Within LDA, a 2D form of GaTe is found to have an electron affinity of 3.90 eV.
Within r²SCAN, a 2D form of ordered Hf₀.₅Zr₀.₅S₂ (biaxial strain ε_∥ = +3%) is found to have an electron affinity of 5.06 eV.
A 2D form of CrMoO₆ (biaxial strain ε_∥ = -0.5%) was studied in LDA (remark: doubtful), where its electron affinity equals 7.66 eV.
A 2D form of ordered In₀.₅Ga₀.₅Se (in-plane uniaxial ε = +1.6%, ⊥ shortest lattice translation, other dimensions kept constant) was studied in LDA (remark: doubtful), where its electron affinity equals 4.92 eV.
A 2D form of CdTeMoO₆ (+1.5% in-plane uniaxial strain perpendicular to the shortest lattice vector) was studied in PBEsol, where its electron affinity equals 4.84 eV.
Within PBEsol, a 2D form of CdGeCl₆ is found to have an electron affinity of 4.95 eV.
A 2D form of KI (in the unit cell of TlI) was studied in LDA, where its electron affinity equals 1.28 eV.
A sheet of CoCrCl6 (+4% uniaxial strain along a shortest lattice vector) was studied in PBEsol, where its electron affinity equals 5.42 eV.
Within PBE, a 2D form of VSe₂ (in the unit cell of MoSe₂) is found to have an electron affinity of 5.31 eV.
A 2D form of W₂HfS₃Se₃ was studied in PBEsol (remark: doubtful), where its electron affinity equals 5.30 eV.
Within revPBE, a sheet of InGaSSe (remark: doubtful) is found to have an electron affinity of 4.05 eV.
Within r2SCAN+rVV10, a 2D form of SnPt₂S₂Te₃Se (+1.2% uniaxial strain along the shortest lattice vector) (remark: doubtful) is found to have an electron affinity of 4.20 eV.
Within PBEsol, a 2D form of ordered MoS₀.₅Se₁.₅ (+3% uniaxial strain along the shortest lattice vector, other dimensions fixed) (remark: doubtful) is found to have an electron affinity of 3.95 eV.
Within PW91, a 2D form of Bi₂InSbTe₆ (biaxial strain ε_∥ = +1%) (remark: doubtful) is found to have an electron affinity of 4.97 eV.
A 2D form of ordered ZrS₁.₅Se₀.₅ was studied in LDA+SOC, where its electron affinity equals 6.03 eV.
A sheet of CdInAlS4 was studied in PBE (remark: doubtful), where its electron affinity equals 4.32 eV.
Within AM05, a sheet of PbO (+0.5% biaxial strain in its plane) is found to have an electron affinity of 1.68 eV.
A 2D form of PtSe₂ was studied in HSE06, where its electron affinity equals 4.20 eV.
Within PBE, a 2D form of ZrPtSe₄ is found to have an electron affinity of 5.00 eV.
Within LDA, a 2D form of Bi₃SbSe₆ is found to have an electron affinity of 5.33 eV.
A 2D form of SnS (in the unit cell of PbS) was studied in vdW-DF2, where its electron affinity equals 3.33 eV.
Within optB88-vdW, a 2D form of Zr₂P₂ClBr (biaxial strain ε_∥ = +1%) (remark: doubtful) is found to have an electron affinity of 4.19 eV.
A 2D form of MoO₂ was studied in PBEsol, where its electron affinity equals 5.67 eV.
A 2D form of LuCl₃ was studied in PW91, where its electron affinity equals 2.98 eV.
Within LDA, a 2D form of AlP is found to have an electron affinity of 3.28 eV.
Within WC, a 2D form of BN is found to have an electron affinity of 1.48 eV.
Within PBEsol, a 2D form of TiSn₂S₆ (biaxial strain ε_∥ = -0.75%) is found to have an electron affinity of 5.79 eV.
A 2D form of MoS₂ (in-plane uniaxial ε = +1.6%, ⊥ shortest lattice translation, other dimensions kept constant) was studied in PBEsol, where its electron affinity equals 4.26 eV.
A 2D form of GaN was studied in PBE, where its electron affinity equals 3.13 eV.
Within LAK, a 2D form of ZrSnS₂Se₂ (+2% uniaxial strain along the shortest lattice vector, other dimensions fixed) (remark: doubtful) is found to have an electron affinity of 6.18 eV.
A sheet of BiSbSe3 (-2% uniaxial strain along a shortest lattice vector) was studied in r2SCAN+D3(BJ) (remark: doubtful), where its electron affinity equals 4.91 eV.
A 2D form of Bi₂Se₃ was studied in HSE06@PBE, where its electron affinity equals 4.91 eV.